Computed values

- triclinic LiFe3O4 (space group P-1, No. 2): r2SCAN+U largest atomic magnetic moment 3.98 Bohr magnetons, volume magnetization μ0M 0.74 T, min(E_non-FM) − EFM -17 meV per magnetic atom
- triclinic Na11Ni4Te3O19 (space group P1, No. 1): r2SCAN+U (remark: the magnetic order is undecided) largest atomic magnetic moment 1.69 Bohr magnetons, volume magnetization μ0M 0.03 T, min(E_non-FM) − EFM -2 meV per magnetic atom
- Li2Co2(SO4)3 (space group P1): r2SCAN+U largest atomic magnetic moment 2.55 Bohr magnetons, volume magnetization μ0M 0.00 T, min(E_non-FM) − EFM -1 meV per magnetic atom
- Sr2MnFeSn2 (space group P4/nmm): r2SCAN largest atomic magnetic moment 4.23 Bohr magnetons, volume magnetization μ0M 0.00 T, absolute value of the spin polarization at EF 0.0 %, min(E_non-FM) − EFM -204 meV per magnetic atom
- Ti3Re4Si2 (space group P-6): r2SCAN largest atomic magnetic moment 0.09 Bohr magnetons, volume magnetization μ0M 0.04 T, absolute value of the spin polarization at EF 8 %, min(E_non-FM) − EFM 0.0 meV per magnetic atom
- BaRhAsH (space group P4/nmm): r2SCAN (remark: the magnetic order is undecided) largest atomic magnetic moment 0.31 Bohr magnetons, volume magnetization μ0M 0.05 T, absolute value of the spin polarization at EF 26 %, min(E_non-FM) − EFM 0.0 meV per magnetic atom
- Ni2O3 (space group C2/m): r2SCAN+U largest atomic magnetic moment 1.52 Bohr magnetons, volume magnetization μ0M 0.49 T, absolute value of the spin polarization at EF 99 %, min(E_non-FM) − EFM 8.7 meV per magnetic atom
- monoclinic Ca3Ta2Mo2O12 (space group Pm, No. 6): r2SCAN+U largest atomic magnetic moment 1.05 Bohr magnetons, volume magnetization μ0M 0.00 T, min(E_non-FM) − EFM -14 meV per magnetic atom
- orthorhombic potassium ferrate(V) (space group Pnma, No. 62): r2SCAN+U (remark: the magnetic order is undecided) largest atomic magnetic moment 2.29 Bohr magnetons, volume magnetization μ0M 0.26 T, min(E_non-FM) − EFM 1 meV per magnetic atom
- triclinic Fe3Ru2F15 (space group P-1, No. 2): r2SCAN+rVV10 largest atomic magnetic moment 3.98 Bohr magnetons, volume magnetization μ0M 0.35 T, absolute value of the spin polarization at EF 100 %, min(E_non-FM) − EFM -62 meV per magnetic atom
- FeMoF6 (space group R-3): r2SCAN+U largest atomic magnetic moment 4.07 Bohr magnetons, volume magnetization μ0M 0.22 T, min(E_non-FM) − EFM -87 meV per magnetic atom
- hexagonal Ca3La3CoBi2 (space group P-62m, No. 189): r2SCAN largest atomic magnetic moment 1.56 Bohr magnetons, volume magnetization μ0M 0.04 T, absolute value of the spin polarization at EF 33 %, min(E_non-FM) − EFM 1 meV per magnetic atom